GaSb-based alloy (AlSb fraction: 12%, dopant: Zn, doping level: 10^19/cm³, growth temp.: 700 °C, anion share: 1)
functional: VASP (PBEsol)
base-10 logarithm of the hole concentration per cm³: 19.10
thermal ionisation energy of the acceptor: 0.0129 eV
decimal logarithm of the compensation charge density in cm⁻³: 14.76
log₁₀ solid solubility (cm⁻³): 20.80
thermodynamic supersaturation: -0.871 eV

In₂YNaBr₆ (space group P2₁/c)
functional: r2SCAN meta-GGA
mean atomic volume: 33.1 Å^3/atom

Sr₂LiNaH₆ (space group P2₁/c)
functional: r2SCAN meta-GGA
mean atomic volume: 13.4 Å^3/atom

Cu₂ThP₂ (space group P3̄m1), (011̄3) facet
functional: r2SCAN meta-GGA
surface energy σ: 0.80 J/m2

ilmenite-type CdGeO₃
functional: r2SCAN+rVV10
volumetric mass density: 6.90 g/cc
signed distance to the hull of all other phases (positive above): 1 meV atom⁻¹
cohesive energy per atom: 4.49 eV per atom
experiment: CdGeO3 (diopside type, C2/c): density 5.7 g/cm³ (direct density measurement)

ZrAs2O7 (space group P212121)
functional: r2SCAN meta-GGA
ΔEf: -2.02 eV per atom

BeMgSi (space group P6₃/mmc)
functional: DFT (PBE)
mean atomic volume: 15.6 Å^3/atom

GaP, doped with 10^17 cm⁻³ Zn, grown at 900 °C with anion share 0.75
functional: VASP (PBEsol)
base-10 logarithm of the hole concentration per cm³: 16.98
decimal logarithm of the compensation charge density in cm⁻³: 14.31
log₁₀ solid solubility (cm⁻³): 20.12
thermodynamic supersaturation: -1.18 eV

SnCoHf (space group F4̄3m)
functional: r2SCAN meta-GGA
volumetric mass density: 10.40 g/cc
signed distance to the hull of all other phases (positive above): 38 meV atom⁻¹
cohesive energy per atom: 5.14 eV per atom
density of states at the Fermi energy: 1.25 per eV per atom

Sc₂MgSe₄ spinel
functional: r2SCAN meta-GGA
volumetric mass density: 4.09 g/cc
signed distance to the hull of all other phases (positive above): -6 meV atom⁻¹
cohesive energy per atom: 4.67 eV per atom

ZnCu₃Mg₂ (space group R3̄m), (101̄1) facet
functional: PET-MAD
MLIP transition-state energy for NH₃ dissociation on MLIP-relaxed structures: 0.26 eV
machine learning force field (MLFF) energy of nondissociative NH₃ adsorption at MLFF-relaxed geometries: -0.87 eV
machine-learned force field (MLFF) energy of side-by-side NH₃ dissociation products at MLFF-optimized geometries: -1.16 eV

Ir₃Co₅P₄ (space group P4̄3m)
functional: DFT (PBE)
volumetric mass density: 10.86 g/cc
signed distance to the hull of all other phases (positive above): 13 meV atom⁻¹
cohesive energy per atom: 5.58 eV per atom
density of states at the Fermi energy: 0.45 per eV per atom

ZrMoP (space group P-62m), (20-21) surface
functional: DFT (PBE)
surface energy σ: 2.22 J/m2

GaSe, doped with 10^18.3 cm⁻³ Cd, grown at 900 °C with anion share 1
functional: HSE06 defect and phase energies in mass-action equilibrium
thermodynamic supersaturation: 0.363 eV

AuOF (space group P2₁/c)
functional: r2SCAN+D4
mean atomic volume: 14.2 Å^3/atom

TaRhF₈ (space group P1̄)
functional: r2SCAN+rVV10
net magnetic moment μ: 0.00 μB per atom